Within PBE, W₃Mo (space group Fm3̄m) (remark: doubtful: the k-mesh, or the interpolation on it, may be too coarse) is found to have a mean density of states in a window of roughly ±0.2 eV centred on EF of 0.508 states/eV per atom and a mean Fermi velocity ⟨vF⟩ of 5.269 10⁵ m/s.
Within LDA, a two-dimensional structure of GeInSbTe₄ is found to have a mean density of states in a window of roughly ±0.2 eV centred on EF of 0.379 states/eV per atom.